Fe2 Mn1 Ni1 [P4/mmm], +0.8% (001) biaxial strain / PBEsol (remark: doubtful) / length of lattice vector a: 2.462 angstrom / cell parameter along the c axis: 6.983 angstrom / volumetric mass density: 8.840 g/cm^3 / ⟨dNN⟩: 2.452 angstrom / min. Fe–1NN distance: 2.449 angstrom / first-shell Fe bond distance (max.): 2.482 angstrom
Mn2Co3Al [Cmmm], +0.5% uniaxial strain along [001] / PBEsol / length of lattice vector a: 3.945 angstrom / b-axis lattice constant: 11.85 angstrom / cell parameter along the c axis: 2.856 angstrom / volumetric mass density: 7.805 g/cm^3 / ⟨dNN⟩: 2.423 angstrom / min. Al–1NN distance: 2.435 angstrom
Co1 V15 [Cmmm] / PBEsol / length of lattice vector a: 5.874 angstrom / b-axis lattice constant: 8.350 angstrom / cell parameter along the c axis: 8.274 angstrom / volumetric mass density: 6.736 g/cm^3 / ⟨dNN⟩: 2.526 angstrom
TaNb3Au8 [Immm] / r²SCAN / length of lattice vector a: 4.657 angstrom / b-axis lattice constant: 8.069 angstrom / cell parameter along the c axis: 10.97 angstrom / volumetric mass density: 16.39 g/cm^3 / ⟨dNN⟩: 2.703 angstrom
3R-CuAlO₂ / HSE06 / length of lattice vector a: 2.852 angstrom / cell parameter along the c axis: 16.95 angstrom / volumetric mass density: 5.111 g/cm^3 / ⟨dNN⟩: 1.875 angstrom / min. O–1NN distance: 1.865 angstrom / first-shell O bond distance (max.): 1.906 angstrom [experiment: a = 2.864, c = 16.95 Å (rhombohedral), density = 5.104 g/cm³ (rhombohedral, X-ray)]
In1 O4 Ta1 [Cmcm], -0.8% (001) biaxial strain / HSE06 / length of lattice vector a: 5.939 angstrom / b-axis lattice constant: 8.861 angstrom / cell parameter along the c axis: 6.755 angstrom / volumetric mass density: 6.723 g/cm^3 / ⟨dNN⟩: 1.881 angstrom / min. Ta–1NN distance: 1.803 angstrom
Br2 Cl4 Cs1 Nb1 Rb1 [I4̄m2], ε_[001] = +3%, uniaxial / r²SCAN / length of lattice vector a: 7.309 angstrom / cell parameter along the c axis: 10.68 angstrom / volumetric mass density: 3.568 g/cm^3 / ⟨dNN⟩: 2.730 angstrom / min. Cs–1NN distance: 3.655 angstrom / first-shell Cs bond distance (max.): 3.720 angstrom
Co1 Si1 Sm1 [P4/nmm] / PBEsol / length of lattice vector a: 3.875 angstrom / cell parameter along the c axis: 7.069 angstrom / volumetric mass density: 7.427 g/cm^3 / ⟨dNN⟩: 2.510 angstrom / min. Si–1NN distance: 2.273 angstrom / first-shell Si bond distance (max.): 2.273 angstrom [experiment: a = 4.01, c = 6.776 Å (PbFCl type)]
Nb1 Ni2 [I4/mmm] / r²SCAN / length of lattice vector a: 3.160 angstrom / cell parameter along the c axis: 7.807 angstrom / volumetric mass density: 8.961 g/cm^3 / ⟨dNN⟩: 2.584 angstrom
YPd6Sb [P4/mmm] / r²SCAN / length of lattice vector a: 5.710 angstrom / cell parameter along the c axis: 4.097 angstrom / volumetric mass density: 10.55 g/cm^3 / ⟨dNN⟩: 2.840 angstrom / min. Y–1NN distance: 2.855 angstrom / first-shell Y bond distance (max.): 2.892 angstrom
GeSiO4 [I41md], -3% biaxial strain in the (001) plane / r²SCAN / length of lattice vector a: 5.898 angstrom / cell parameter along the c axis: 5.648 angstrom / volumetric mass density: 5.567 g/cm^3 / ⟨dNN⟩: 1.778 angstrom / min. Si–1NN distance: 1.762 angstrom / first-shell Si bond distance (max.): 1.786 angstrom
C₁₂H₉NOS₂ [P2₁/c] / HSE06+D3 / length of lattice vector a: 6.801 angstrom / b-axis lattice constant: 7.376 angstrom / cell parameter along the c axis: 22.12 angstrom / volumetric mass density: 1.484 g/cm^3 / ⟨dNN⟩: 1.203 angstrom / β angle of the conventional unit cell: 94.08 deg